Computed values

Calculations on a (211)-oriented surface of zirconium ruthenium arsenide (Zr4Ru7As6) in Im-3m with r2SCAN yield a surface formation energy of 1.67 J m⁻².